Computed values

Q: What does PBEsol give for Sr$_{3}$In$_{2}$As$_{4}$ (C2/m) (remark: without LO-TO splitting)?
A: The highest zone-center phonon frequency is 219 cm⁻¹.

Task: estimate the EAM (force field) result for PtAgCu2 (P4/mmm) (remark: doubtful: it relaxed to a cell whose proportions differ from the given one's by over 8%; without LO-TO splitting).
Answer: highest zone-center phonon frequency 222 cm⁻¹

Q: What does SevenNet-0 (machine-learned potential) give for Cd$_{2}$Zn$_{2}$S$_{3}$Se (R3m) (remark: without LO-TO splitting)?
A: The highest zone-center phonon frequency is 291 cm⁻¹.

Task: estimate the PBEsol result for Pb$_{5}$S$_{4}$Te (Immm) (remark: without LO-TO splitting).
Answer: highest zone-center phonon frequency 222 cm⁻¹

Task: estimate the PBEsol result for Y$_{4}$Ir$_{2}$Pd (R$\bar{3}$m) (remark: without LO-TO splitting).
Answer: highest zone-center phonon frequency 188 cm⁻¹

Task: estimate the MACE-MPA-0 (machine-learned potential) result for Ni$_{4}$AgAl$_{5}$ (P4/mmm) (remark: without LO-TO splitting).
Answer: highest zone-center phonon frequency 332 cm⁻¹

Task: estimate the PET-MAD-S 1.6 (machine-learned potential) result for SrInN (P4/nmm) (remark: without LO-TO splitting).
Answer: highest zone-center phonon frequency 617 cm⁻¹

As measured, YNbO4 (M fergusonite (monoclinic), C2/c) has a highest zone-centre phonon of 832 cm⁻¹ (Raman-active modes only, Raman spectroscopy).
Q: What does MACE-MPA-0 (machine-learned potential) give for yttrium niobate (YNbO$_{4}$) (P2/c) (remark: without LO-TO splitting)?
A: The highest zone-center phonon frequency is 756 cm⁻¹.

Task: estimate the PBEsol result for In$_{3}$AsS$_{2}$ (Immm) (remark: without LO-TO splitting).
Answer: highest zone-center phonon frequency 214 cm⁻¹

Task: estimate the PBEsol result for Zr2TiGa2 (P4/mbm) (remark: without LO-TO splitting).
Answer: highest zone-center phonon frequency 271 cm⁻¹

Q: What does PET-MAD-S 1.6 (machine-learned potential) give for BaLa$_{2}$Pt (R$\bar{3}$m) (remark: without LO-TO splitting)?
A: The highest zone-center phonon frequency is 118 cm⁻¹.

Q: What does LDA give for Ca4Zn2Al (R-3m) (remark: without LO-TO splitting)?
A: The highest zone-center phonon frequency is 240 cm⁻¹.

Q: What does PBEsol give for Ca2Rh2Sb (C2/c) (remark: without LO-TO splitting)?
A: The highest zone-center phonon frequency is 228 cm⁻¹.

Q: What does PET-OMat-S (machine-learned potential) give for Rh3NiB2 (C2/m) (remark: without LO-TO splitting)?
A: The highest zone-center phonon frequency is 595 cm⁻¹.

Q: What does PBEsol give for Li2RaSiS4 (I-42m) (remark: without LO-TO splitting)?
A: The highest zone-center phonon frequency is 499 cm⁻¹.

Q: What does MEAM (force field) give for Co3Ni (Pmmn) (remark: without LO-TO splitting)?
A: The highest zone-center phonon frequency is 301 cm⁻¹.

Task: estimate the r2SCAN result for WCoNi$_{2}$ (I4/mmm) (remark: without LO-TO splitting).
Answer: highest zone-center phonon frequency 277 cm⁻¹

Q: What does PET-OMat-S+D3(BJ) (machine-learned potential) give for Cd$_{5}$S$_{2}$Te$_{3}$ (Imm2) (remark: without LO-TO splitting)?
A: The highest zone-center phonon frequency is 264 cm⁻¹.

Task: estimate the PBEsol result for SbAlTe$_{3}$ (P2$_{1}$/m) (remark: without LO-TO splitting).
Answer: highest zone-center phonon frequency 383 cm⁻¹

Task: estimate the PET-OMat-S (machine-learned potential) result for LaRhPdGa$_{2}$ (P4/nmm) (remark: without LO-TO splitting).
Answer: highest zone-center phonon frequency 235 cm⁻¹

Q: What does MACE-MPA-0 (machine-learned potential) give for VNb$_{2}$TaO$_{8}$ (Imm2) (remark: not the ground state; without LO-TO splitting)?
A: The highest zone-center phonon frequency is 652 cm⁻¹.

Task: estimate the PBEsol result for Cs$_{2}$Rb$_{2}$OAt$_{2}$ (I4/mmm) (remark: without LO-TO splitting).
Answer: highest zone-center phonon frequency 244 cm⁻¹

Task: estimate the PET-OMat-S (machine-learned potential) result for Cu$_{8}$In (I4/mmm) (remark: without LO-TO splitting).
Answer: highest zone-center phonon frequency 217 cm⁻¹

Task: estimate the PBEsol result for CoPt$_{3}$Cu$_{3}$ (R3m) (remark: without LO-TO splitting).
Answer: highest zone-center phonon frequency 275 cm⁻¹

Task: estimate the PBEsol result for Sc$_{6}$GeTe$_{5}$ (C2/m) (remark: without LO-TO splitting).
Answer: highest zone-center phonon frequency 259 cm⁻¹

Q: What does PBEsol give for Ca2Cu3 (P-3m1) (remark: without LO-TO splitting)?
A: The highest zone-center phonon frequency is 247 cm⁻¹.

Q: What does PBEsol give for Ti2RuNi2Al5 (P4/mmm) (remark: without LO-TO splitting)?
A: The highest zone-center phonon frequency is 362 cm⁻¹.

Task: estimate the SevenNet-l3i5 (machine-learned potential) result for Co8Cu (I4/mmm) (remark: without LO-TO splitting).
Answer: highest zone-center phonon frequency 256 cm⁻¹

Q: What does rigid-ion Morse (force field) give for SrCa$_{4}$O$_{5}$ (C2/m) (remark: without LO-TO splitting)?
A: The highest zone-center phonon frequency is 531 cm⁻¹.

Q: What does PBEsol give for Ga3Al2N2Sb3 (Cm) (remark: without LO-TO splitting)?
A: The highest zone-center phonon frequency is 581 cm⁻¹.

Task: estimate the PBEsol result for Ga2Al2N3P (R3m) (remark: without LO-TO splitting).
Answer: highest zone-center phonon frequency 705 cm⁻¹

Task: estimate the PBEsol result for Ca$_{2}$Ru$_{3}$O$_{8}$ (C2/m) (remark: doubtful; without LO-TO splitting).
Answer: highest zone-center phonon frequency 714 cm⁻¹